Computed values

r2SCAN+U predicts that CaTiW(PO4)3 (space group Cc, #9) has a magnitude of e²qQ/h at the Ti site of 54.8 MHz, a highest nuclear quadrupole resonance frequency of titanium of 11.7 MHz, a W-site V_zz of -26.0 ×10²¹ V/m² and a η of the EFG at W of 0.79.
r2SCAN shifted to the HSE06 gap predicts that Y2MoO6 (space group P42/mnm, #136) has a static index of refraction (electronic only) of 2.21, a high-frequency dielectric constant of 4.90, a n(589 nm) of 2.32, a long-wavelength refractive-index anisotropy of 0.050, a 589 nm birefringence of 0.042 and a V-number of 15.
DFT (r2SCAN) gives Ca2Cu4Ga3Sn (space group P-4m2, #115) a plasma energy ħω_p of 5.33 eV, an RMS Fermi velocity of 7.17 ×10⁵ m/s, a product of resistivity and mean free path of 13.2 ×10⁻¹⁶ Ω m², a minimum unscreened plasma frequency of 2.35 eV, a max. plasma freq. of 6.31 eV and a ρ × λ (best axis) of 9.53 ×10⁻¹⁶ Ω m².
r2SCAN+U+rVV10 predicts that Rb2Fe2I7 (space group Cm, #8) has a 4p orbital population per Rb atom (occupied states) of 6.0, a rubidium 4p band centre (filled states only, valence band top at zero) of -10.09 eV, a 3d orbital population per Fe atom (occupied states) of 6.2, an iron 3d band centre (filled states only, valence band top at zero) of -4.64 eV, a 5p orbital population per I atom (occupied states) of 5.5 and an iodine 5p band centre (filled states only, valence band top at zero) of -1.40 eV.